Simulation summary

Task: estimate the PBEsol result for a film with its surfaces parallel to the (001) planes of silver chloride (AgCl) (about 8 Å thick).
Answer: ionization energy 5.37 eV

Q: What does r2SCAN give for the (11-20) ilmenite-type zinc metastannate surface (R-3) (8.0 Å film)?
A: The ionization energy is 7.25 eV.

Task: estimate the LDA result for the (010) surface of IrPTe (Pca21) (18.2 Å film).
Answer: ionization energy 5.22 eV

Q: What does SCAN give for the (100) orthorhombic MgCdS2 surface (Pna21) (10.6 Å film)?
A: The ionization energy is 6.47 eV.

Q: What does r2SCAN+rVV10 give for the (11-20) rhombohedral KZn4P3 surface (R-3m) (10.0 Å film)?
A: The ionization energy is 4.36 eV.

Q: What does HISS give for the (11-20) rhombohedral AgCuF6 surface (R-3) (5.2 Å film)?
A: The ionization energy is 11.63 eV.

Task: estimate the TM result for the (11-20) facet of rhombohedral cesium hexafluoroaurate (CsAuF6) (R-3m) (8.1 Å film).
Answer: ionization energy 8.80 eV

Task: estimate the sX-LDA result for an atomically thin sheet of orthorhombic platinum disulfide (PtS2) (Pbca) (3 layers).
Answer: ionization energy 6.11 eV

Q: What does HSE06 give for a film with its surfaces parallel to the (11-20) planes of KNaGe2As2 (about 8 Å thick)?
A: The ionization energy is 3.45 eV.

Q: What does PBEsol+U give for the (001) wolframite-type iron vanadate surface (P2/c) (4.8 Å film) (remark: not the ground state)?
A: The ionization energy is 7.64 eV.

Task: estimate the r2SCAN+D3(BJ)-ATM result for the (100) surface of TaIrO4 (C2/m) (11.9 Å film).
Answer: ionization energy 6.56 eV

Task: estimate the HISS result for the (010) monoclinic ZnBi2F8 surface (C2/m) (11.0 Å film).
Answer: ionization energy 9.06 eV

Task: estimate the HSE06+D3 result for an atomically thin sheet of monoclinic Sb2SeTe2 (P21/m) (1 layer).
Answer: ionization energy 5.43 eV

Task: estimate the HISS result for the (101) tetragonal Sr2Sb2Te surface (I4/mmm) (16.6 Å film).
Answer: ionization energy 2.84 eV

Task: estimate the PBEsol result for the (0001) surface of GaP (R-3m) (6.4 Å film).
Answer: ionization energy 4.94 eV
When GaP (F-43m) is measured, the ionisation energy is 6.01 eV.

Q: What does HISS give for the (11-20) hexagonal Ba2Zn2SiSn surface (P-6m2) (9.0 Å film)?
A: The ionization energy is 3.41 eV.